crystal	symmetry	case	theory	remark	result
BaSrO2	R-3m	+2.25% shear strain between [0001] and [11-20]	DFT (LDA)	-	energy relative to the unstrained cell 1.691 meV/atom; shear stress 1.313 GPa
TiMoN₂	P3̄m1	-	DFT (r2SCAN)	-	density of states within about 0.4 eV of the Fermi level 0.419 states/eV per atom; spin polarisation near the Fermi level -2.68 %; largest spin moment on one atom 0.376 μB
calcite-type ferric borate	R3̄c	uniaxial strain ε = -0.8% along [0001]	MACE-MPA-0 (machine-learned potential)	not the ground state	energy relative to the unstrained cell 0.346 meV/atom; uniaxial stress, positive in tension -1.503 GPa
Mg₂CdZnS₄	P4mm	-	DFT-PBE	-	calculated smallest direct gap 1.317 eV
antiperovskite La₃AlC	-	+1.2% [110]/[001] shear strain	DFT (LDA)	-	density of states within about 0.2 eV of the Fermi level 0.736 states/eV per atom; energy relative to the unstrained cell 0.419 meV/atom; shear stress 0.412 GPa
MoSeS	C2/m	-	DFT (LDA)	doubtful	mean electron mass 0.60 electron masses
InSbPAs	Pmm2	-	DFT-PBEsol	-	volume 22.3 Å³ per atom
Li6Mg5Al	P3m1	-	PET-MAD-S 1.6 (machine-learned potential)	-	bulk modulus 29 GPa
KZn2BO3Cl2	R32	+0.8% biaxial strain in the (0001) plane	DFT-PBEsol	-	strain normal to the (0001) plane -1.118 %
SrCa₃Hg₂Sn₂	P4̄m2	uniaxial strain ε = +1.5% along [001]	DFT-PBE	-	mean transverse strain -0.266 %
ordered WS₁.₅Se₀.₅	-	isolated sheet, uniaxially strained by +1.5% along a shortest lattice vector, transverse dimensions unchanged	PBE0@PBE	doubtful	ionization potential 5.96 eV
L12 Au₃Ni	Pm3̄m	under an applied pressure of 8 GPa	DFT-PBEsol	-	mean Fermi velocity 5.146 10⁵ m/s
indium monosulfide	Fm3̄m	-	DFT-PBEsol	-	density of states within about 0.2 eV of the Fermi level 0.486 states/eV per atom; mean Fermi velocity 7.906 10⁵ m/s; shear modulus (Hill average) 15.08 GPa; Young's modulus (Hill average) 42.11 GPa; elastic constant C11 85.85 GPa; elastic constant C12 59.09 GPa
TiNbSi4	I4/mmm	on the lattice of ScNbSi4	DFT-PBEsol	-	mean distance to the nearest neighbour 2.588 Å; mean distance from the Ti site to its 8 nearest neighbours 2.677 Å
In₃NPAs	P3m1	uniaxial strain ε = +1.5% along [0001]	LAK	-	density of states within about 0.2 eV of the Fermi level 0.106 states/eV per atom
ScCu₂GaO₄	P3̄m1	+1.5% (0001) biaxial strain	DFT-PBEsol	-	volume 12.1 Å³ per atom
alpha-zirconium	-	-3.6% (0001) biaxial strain	DFT-PBEsol	-	density of states within about 0.2 eV of the Fermi level 1.073 states/eV per atom; mean Fermi velocity 3.504 10⁵ m/s; energy relative to the unstrained cell 24.94 meV/atom; mean in-plane stress, positive in tension -4.916 GPa
NaZnF3	Pnma	-3% biaxial strain in the (001) plane	DFT-PBE	-	mean electron mass 0.50 electron masses
Sn3Si	P-4m2	-4.5% biaxial strain in the (100) plane, other dimensions held	PBE+SOC	-	energy relative to the unstrained cell 48.94 meV/atom; mean in-plane stress, positive in tension -5.837 GPa
Ti₄CN₃	Cmmm	-	CHGNet 0.3.0 (machine-learned potential)	-	volume 9.7 Å³ per atom
ordered MnHg₀.₅Cd₀.₅	Fm3̄m	-	MACE-MPA-0 (machine-learned potential)	-	volume 17.9 Å³ per atom
NaMnAs	P4/nmm	-	DFT-PBEsol	-	bulk modulus 41 GPa
fluorite calcium fluoride	-	uniaxial strain ε = +0.75% along [110]	DFT (LDA)	doubtful: it includes the strain energy of another functional's geometry	energy relative to the unstrained cell 1.646 meV/atom
SnSi₂O₆	C222	+1.6% (001) biaxial strain, out-of-plane dimension fixed	MACE-MPA-0 (machine-learned potential)	-	energy relative to the unstrained cell 5.405 meV/atom; mean in-plane stress, positive in tension 3.217 GPa